First-principles data

Al6As5P (Cm) was studied in DFT (PBEsol) (remark: doubtful), where its mean electron effective mass equals 0.31 m_e.
Within DFT (r2SCAN), the (001) surface of HgPb2Br4 (C2/m) (7.2 Å film) is found to have an electron affinity of 4.52 eV.
Within rev-vdW-DF2, a Sr3Al2Sn2(100) slab (Immm) (4.5 Å film) is found to have a density of states within about 0.2 eV of the Fermi level of 1.255 states/eV per atom.
Within DFT (r2SCAN), a SrAg5In(100) slab (I-4m2) (10.8 Å film) is found to have a work function of 3.99 eV.
Y9Zn2Ga (Cmmm) was studied in SG4, where its density of states within about 0.4 eV of the Fermi level equals 1.218 states/eV per atom and its energy of mixing from Y3Zn and Y3Ga in the P4/mmm structure equals -1.296 meV/atom.
Within r2SCAN+D3(BJ), RbKSb2S4 (C2) is found to have a volume of 30.2 Å³/atom.
a Pd7CuAs2(100) slab (I4/mmm) (4.0 Å film) was studied in DFT (r2SCAN) (remark: doubtful), where its density of states within about 0.2 eV of the Fermi level equals 0.366 states/eV per atom.
The point defect La_Hf (site 1 of 2) in Hf4TaSe10 (P-1) (1 in 8) was studied in vdW-DF-cx, where its density of states within about 0.4 eV of the Fermi level equals 0.242 states/eV per atom.